DFT results

r²SCAN+rVV10 with HSE06 band edges gives a P4/mmm MnPt(110)/P42/mmc PtS(100) stack (remark: this method failed a lab check: a barrier's change between two metals on one substrate) a barrier height ΦBn of 0.858 eV and a barrier height ΦBp of 0.708 eV.
r²SCAN+rVV10 with HSE06 band edges predicts that a Fm-3m TiC(100)/R-3m CuAlO2(11-20) stack (remark: this method failed a lab check: a barrier's change between two metals on one substrate) has a barrier height ΦBn of 2.34 eV and a barrier height ΦBp of 1.16 eV.
r²SCAN+rVV10 with HSE06 band edges predicts that Fm-3m ScSb(100) on I41/a BaMoO4(001), fit 2 (remark: this method failed a lab check: a barrier's change between two metals on one substrate) has a barrier height ΦBn of 0.797 eV and a barrier height ΦBp of 4.73 eV.
r²SCAN+rVV10 with HSE06 band edges predicts that a Pnma NiGe(101)/C2/m As2Te3(100) stack (remark: this method failed a lab check: a barrier's change between two metals on one substrate) has a barrier height ΦBn of 0.0204 eV and a barrier height ΦBp of 0.645 eV.